Calculations on trigonal CsFeCr2O8 in P-3 with r²SCAN+SOC yield an orbital moments (spins along [1 0.02 0.01], Fe) of 0.013 μB and an orbital moments (spins along [0.49 1 0.08], Fe) of 0.013 μB.

Calculations on Mg-site Gd (Gd_Mg) in cubic Mg2Si in Fm-3m with r²SCAN with HSE06 band edges (remark: further charges may be stable; 4f levels left out) yield a transition level above valence band (+1/0) of 0.55 eV and a transition level below conduction band (+1/0) of 0.01 eV.

Calculations on RbZn2(HPO4)(PO4) in P-1 (at 300 K) with DFT-r2SCAN yield a lattice thermal conductivity of 1.1 W/(m K), an isotopically pure lattice thermal conductivity of 1.1 W/(m K), a lattice thermal conductivity in 100 nm grains of 0.95 W/(m K), a lattice thermal diffusivity of 0.60 mm²/s and a heat capacity weighted anharmonic linewidth percent of frequency of 4.1.

Calculations on Ge-site Mn (Mn_Ge) in monoclinic TlAlGeS3 in P21/m (in the growth regime where the defect forms most readily) with r²SCAN with HSE06 band edges (remark: further charges may be stable) yield a formation energy with Fermi level in mid gap of 0.62 eV.

With DFT-r2SCAN, we obtain for the Mössbauer hyperfine parameters of 189Os in rhombohedral Zr2MnOs3 in R-3m a quadrupole coupling (Os) of -16.23 mm/s, a field gradient Vzz (Os) of -22.8 ×10²¹ V/m² and a field gradient's asymmetry (Os) of 0.53.

Calculations on C32H22O2 in P-1 with r²SCAN+rVV10 shifted to the HSE06 gap yield a direct absorption at 589 nm of 6.3 per μm and an efficiency of an ideal solar cell 0.5 μm thick by direct absorption of 19.7 %.

Calculations on orthorhombic RbPtSi in Cmce with DFT-r2SCAN yield a field gradient Vzz (Pt) of -21.2 ×10²¹ V/m² and a field gradient's asymmetry (Pt) of 1.

Calculations on cubic MnRuPtAl in F-43m with r²SCAN+SOC yield an orbital moments (spins along [1 −1 1], Mn) of 0.028 μB, an orbital moments (spins along [1 −1 1], Pt) of 0.033 μB, an orbital moments (spins along [110], Mn) of 0.028 μB and an orbital moments (spins along [110], Pt) of 0.031 μB.

Calculations on free holes in triclinic Sb2O(SO4)(TeO3) in P-1 with r²SCAN+SOC yield a highest power factor over relaxation time (600 K) of 11 ×10¹⁰ W/(m K² s) and a highest power factor over relaxation time (900 K) of 13 ×10¹⁰ W/(m K² s).

With r²SCAN+SOC, we obtain for rhombohedral Ti2Se3 in R-3 a magnetic anisotropy constant of 0.0059 MJ/m³ and a magnetic anisotropy energy of 0.0076 meV per magnetic atom.

With r²SCAN with HSE06 band edges, we obtain for interstitial Rb in RbBe2P3O10 in C2/c (in the growth that favours it most) (remark: further charges may be stable) a formation energy with Fermi level at valence band top (charge +1) of -1.59 eV.

Calculations on rhombohedral HgZnS2 in R3m with DFT-r2SCAN yield a field gradient Vzz (Hg) of -5.75 ×10²¹ V/m², a field gradient's asymmetry (Hg) of 0.00, a quadrupole coupling size (Hg) of 53.8 MHz and a highest NQR line (Hg) of 26.9 MHz.

With DFT-r2SCAN, we obtain for orthorhombic La5Sn2Si in Pbam a Curie temperature of 270 K, a mean field temperature of 378 K, a Curie Weiss temperature of 378 K, a magnon bandwidth of 372 meV, a spin wave stiffness of 704 meV Å² and an exchange stiffness of 2.8 pJ/m.

Calculations on an O vacancy (V_O) in cubic Ba2GaNbO6 in Fm-3m with r²SCAN with HSE06 band edges yield a transition level below conduction band (0/-1) of 0.52 eV.

Calculations on CsCl-type VMn with DFT-r2SCAN (remark: may be wrong, to judge by measurements) yield a spin wave stiffness of 19200 meV Å² and an exchange stiffness of 62 pJ/m.

With DFT-r2SCAN, we obtain for orthorhombic MnPd4Au in Cmmm a quadrupole coupling size (Au) of 128 MHz and a highest NQR line (Au) of 64.9 MHz.

Calculations on the Mössbauer hyperfine parameters of 197Au in rhombohedral RbK2Au3Sb2 in R-3m with r²SCAN+rVV10 yield a quadrupole splitting (Au) of -4.29 mm/s, a field gradient Vzz (Au) of -40.1 ×10²¹ V/m² and a field gradient's asymmetry (Au) of 0.21.

Calculations on the 197Au Mössbauer spectrum of Ru2AuAl3 in Cmmm with DFT-r2SCAN yield a quadrupole splitting (Au) of 3.17 mm/s, a field gradient Vzz (Au) of 29.8 ×10²¹ V/m² and a field gradient's asymmetry (Au) of 0.17.

With DFT-r2SCAN, we obtain for cubic CaPd3Rh4O12 in Im-3 a spin wave stiffness of 419 meV Å² and an exchange stiffness of 1.7 pJ/m.

Calculations on tetragonal Ba2LaPt in P4/nmm with DFT-r2SCAN yield a field gradient Vzz (Pt) of 4.41 ×10²¹ V/m² and a field gradient's asymmetry (Pt) of 0.00.

Calculations on the 197Au Mössbauer spectrum of AuSn2Sb2 in Pbam with r²SCAN+rVV10 yield a quadrupole splitting (Au) of -0.69 mm/s, a field gradient Vzz (Au) of -6.02 ×10²¹ V/m² and a field gradient's asymmetry (Au) of 0.71.

With r²SCAN+SOC, we obtain for orthorhombic VCrFe14 in Cmmm an orbital moments (spins along c, Cr) of -0.019 μB and an orbital moments (spins along a, Cr) of -0.018 μB.

With r²SCAN+rVV10, we obtain for the Mössbauer hyperfine parameters of 189Os in tetragonal NaOsCl6 in P42/m a quadrupole coupling (Os) of -1.37 mm/s and a field gradient Vzz (Os) of -1.92 ×10²¹ V/m².

With r²SCAN+SOC, we obtain for tetragonal V4MoMn5 in P4/mmm a magnetic anisotropy constant of 0.063 MJ/m³, a magnetic anisotropy energy of 0.0058 meV per magnetic atom, a magnetic anisotropy field of 0.74 T, a magnetic hardness parameter of 1.31 and a bound on the energy product of 9 kJ/m³.

With r²SCAN+rVV10 with HSE06 band edges, we obtain for monolayer Bi2Se3 on TiC(100) (remark: this method failed a lab check: a barrier's change between two contacts, against spectra) an electron barrier of -0.819 eV.

Calculations on AgSc(SeO4)2 in C2/m (at 300 K) with DFT-r2SCAN yield a four phonon percent of heat carrying phonons scattering of 12 and a tunnelling percent of conductivity of 28.

Calculations on orthorhombic Sc3Ni4Si4 in Immm with DFT-r2SCAN yield a colour CIELAB (a*) of -3.

Calculations on O-site Se (Se_O) in anatase (TiO2) (in the growth regime where the defect forms most readily) with r²SCAN with HSE06 band edges (remark: further charges may be stable) yield a formation energy with Fermi level at valence band top (charge +4) of -6.52 eV, a formation energy with Fermi level at valence band top (charge +2) of -2.08 eV and a formation energy with Fermi level at valence band top (charge +1) of 0.88 eV.

Calculations on a Bi vacancy (V_Bi) in ullmannite-type BiIrSe with DD-RSH-CAM yield a transition level above valence band (+1/0) of 0.38 eV and a transition level below conduction band (+1/0) of 0.62 eV.

Calculations on cubic Co4B6O13 in I-43m (evaluated at temperature T = 600 K) with r²SCAN+U yield a lattice thermal conductivity of 16 W/(m K), a lattice thermal conductivity in 100 nm grains of 8.4 W/(m K), a lattice thermal diffusivity of 4.3 mm²/s, a four phonon percent of heat carrying phonons scattering of 7 and a tunnelling percent of conductivity of 6.

Calculations on monoclinic Ni6RhGe in C2/m with r²SCAN+SOC yield a magnetic anisotropy constant of 0.49 MJ/m³, a magnetic anisotropy energy of 0.039 meV per magnetic atom, a magnetic anisotropy field of 2.5 T, a magnetic hardness parameter of 1.62 and a bound on the energy product of 46 kJ/m³.

Calculations on cubic Na3SbO3 in I-43m with DFT-r2SCAN yield a powder d of 0.25 pm/V and a largest d with pump and harmonic polarised alike of 0.34 pm/V.